{"compound": "HCl-mediated Si–N bond cleavage in the Si(NH₂)₂(OH)-NHSiH₃ cluster model of SiN_x in water", "system": "3 more waters included explicitly, 1 mol dm⁻³ etchant with its components already associated, proceeds associatively, not by the lowest path found", "method": "DLPNO-CCSD(T)/CBS//B3LYP-D4 plus ωB97M-V/SMD solvation", "remark": "this method missed its lab check; ωB97M-V's Si-N barriers are far below those from measured etch rates", "ΔG‡(25 °C, largest rise from reactants or any earlier minimum) [kJ/mol]": 111.6}
{"compound": "aqueous cleavage of the Si-Si bond of SiH2(OH)-SiH2CH3 (a cluster model of carbon-doped silicon) by F⁻", "system": "microsolvated by 3 extra waters, 1 mol/L etchant, associative route", "method": "r2SCAN-D4/SMD//B3LYP-D4", "remark": "this method missed its lab check", "ΔG‡(25 °C, largest rise from reactants or any earlier minimum) [kJ/mol]": 80.4, "log10 of the per-bond transition state theory rate in s⁻¹ at 25 °C in 1 M etchant": -1.3}
{"compound": "the aqueous oxidation of the Si-Ge bond of SiH2(GeH3)-GeH3 (a cluster model of SiGe) by H2O2 with F⁻", "system": "3 further explicit waters, etchant at 1 mol/L, its parts already together, multistep oxidation", "method": "r2SCAN-D4/SMD//B3LYP-D4", "remark": "this method missed its lab check; ωB97M-V's barriers for Ge and SiGe are far above those from measured etch rates", "ΔG‡(25 °C, largest rise from reactants or any earlier minimum) [kJ/mol]": 70.6, "log10 of the Eyring rate constant per bond (s⁻¹) at 25 °C and 1 M preassociated etchant": 0.4}
{"compound": "the aqueous oxidation of the Si-H bond of Si(AsH2)(SiH3)(OH)-H (a cluster model of silicon with arsenic) by H2O2", "system": "3 further explicit waters, etchant at 1 mol/L, an alternative to the lowest path found, one-step oxidation", "method": "ωB97M-V/SMD//B3LYP-D4", "remark": "this method missed its lab check; probably too high, as this functional overestimates saddles with a long O-O bond", "ΔG‡(25 °C, largest rise from reactants or any earlier minimum) [kJ/mol]": 163.2}
{"compound": "Si-Si bond cleavage by aqueous HF in the SiH₂(OH)-Si(SiH₃)₂GeH₃ cluster model of SiGe", "system": "microsolvated by 3 extra waters, 1 mol/L etchant, associative route", "method": "r2SCAN-D4/SMD//B3LYP-D4", "remark": "this method missed its lab check", "ΔG‡(25 °C, largest rise from reactants or any earlier minimum) [kJ/mol]": 57.4, "log10 of the per-bond transition state theory rate in s⁻¹ at 25 °C in 1 M etchant": 2.7}
{"compound": "the aqueous cleavage of the Si-Si bond of Si(OH)3-SiH3 (a cluster model of silicon) by HF2⁻", "system": "4 further explicit waters, etchant at 1 mol/L, associative path", "method": "r2SCAN-D4/SMD//B3LYP-D4", "remark": "this method missed its lab check", "ΔG‡(25 °C, largest rise from reactants or any earlier minimum) [kJ/mol]": 48.3, "log10 of the per-bond transition state theory rate in s⁻¹ at 25 °C in 1 M etchant": 4.3}
{"compound": "the aqueous oxidation of the In-As bond of In(OH)2(H2O)-AsH2 (a cluster model of InAs) by Cl2", "system": "3 further explicit waters, etchant at 1 mol/L, multistep oxidation", "method": "ωB97M-V/C-PCM//B3LYP-D4", "remark": "this method missed its lab check; the metal has fewer neighbors than in many solids, so may react far more easily than its film; the metal may hold too few waters; ωB97M-V's barriers on metals are below measured ones", "ΔG‡(25 °C, largest rise from reactants or any earlier minimum) [kJ/mol]": 34.8, "log10 of the per-bond transition state theory rate in s⁻¹ at 25 °C in 1 M etchant": 6.7}
{"compound": "the aqueous cleavage of the Si-Si bond of Si(SiH3)2(OH)-SiH3 (a cluster model of silicon) by F⁻", "system": "4 further explicit waters, etchant at 1 mol/L, associative path", "method": "r2SCAN-D4/SMD//B3LYP-D4", "remark": "this method missed its lab check", "ΔG‡(25 °C, largest rise from reactants or any earlier minimum) [kJ/mol]": 68.1, "log10 of the per-bond transition state theory rate in s⁻¹ at 25 °C in 1 M etchant": 0.9}